## IrGe4 [Ccce]
r²SCAN results
interband imaginary permittivity ε″ at 0.5 eV: 42
interband imaginary permittivity ε″ at 0.75 eV: 27
interband imaginary permittivity ε″ at 1 eV: 23
interband imaginary permittivity ε″ at 1.25 eV: 23
interband imaginary permittivity ε″ at 1.5 eV: 26
interband imaginary permittivity ε″ at 2 eV: 23

## CeNiGa2 [#65]
r²SCAN results
maximum ρλ over the transport axes: 46.5 ×10⁻¹⁶ Ω m²

## TiVCP [#187]
r²SCAN results
optical absorption per unit volume of a small spherical particle in water between 400 and 700 nm: 13 μm²/μm³
optical absorption per unit volume of a small spherical particle in water between 700 and 1350 nm: 4.2 μm²/μm³

## KAtF2 [#166]
r²SCAN results
⟨q_Bader⟩(K): 0.91 e
⟨q_Bader⟩(At): 0.60 e
⟨q_Bader⟩(F): -0.75 e

## Li5PtO5 [#12]
r²SCAN results
E_f: -1.6 eV per atom

## DyAl3C3 [#194]
r²SCAN results
remark: 4f levels left out
energy above the ground-state hull: 0.0 meV/atom
density ρ: 5.31 g/cm³

## La2Cu2In3 [C2/m]
r²SCAN results
plasma frequency ω_p: 3.04 eV
v_F,rms: 3.88 ×10⁵ m/s
bulk resistivity × electron mean free path: 22.8 ×10⁻¹⁶ Ω m²
smallest principal plasma frequency: 2.77 eV
largest principal plasma frequency: 3.22 eV
ρλ product along the best axis: 21.0 ×10⁻¹⁶ Ω m²

## Sr2NiGa3Ge4 [#115]
r²SCAN results
Ni 3d electron count per atom (filled states): 9.0
occupied Ni 3d band center relative to the Fermi level: -1.46 eV
Ga 4s electron count per atom (filled states): 1.1
occupied Ga 4s band center relative to the Fermi level: -7.23 eV
Ga 4p electron count per atom (filled states): 2.2
occupied Ga 4p band center relative to the Fermi level: -4.45 eV